Computed values

formula	system	method	remark	isotropic ¹⁷O hyperfine coupling [MHz]	principal ¹⁷O hyperfine value (smallest in size) [MHz]	principal ¹⁷O hyperfine value (middle in size) [MHz]	principal ¹⁷O hyperfine value (largest in size) [MHz]
non-crystalline In–Ga–Zn oxide with [In]:[Ga]:[Zn] = 1:2:1	O atom (neighbours Zn at 2.03 Å (which has 4 O), In at 2.14 Å (5 O), In at 2.15 Å (6 O), In at 2.26 Å (4 O); 3.28 Å from the defect) at an O vacancy holding one H (charge 0; as H on metal; the missing O was bonded to 2 In, 1 Ga and 1 Zn; nearest metals In at 1.7 Å, Zn at 1.9 Å, Ga at 2.5 Å, In at 2.7 Å and Zn at 3.9 Å)	HSE06 on r2SCAN geometries	not checked against measurements; a learned potential made the glass; this form is never the stable one in HSE06	-58.8	-48.5	-48.6	-79.1